Simulation summary

Within RPBE, Ti diffusion along the (20-21)[1-210] symmetric tilt grain boundary in hcp Ru (remark: the same calculation in r2SCAN missed its lab check) is found to have a segregation energy relative to the most stable site in bulk Ru (negative = favourable) of -0.48 eV.